Computed values

Lu2S3 (space group R-3) | r2SCAN | volume: 24.5 Å³ per atom
trigonal ordered Cd0.75Zn0.25Te (space group P3m1) | Stillinger-Weber (force field) | volume: 32.4 Å³ per atom
rhombohedral LiIrSe2 (space group R-3m) | r2SCAN+D3(BJ) | volume: 18.1 Å³ per atom
orthorhombic Cr4N (space group Cmmm) | MACE-MPA-0 (machine-learned potential) | volume: 10.4 Å³ per atom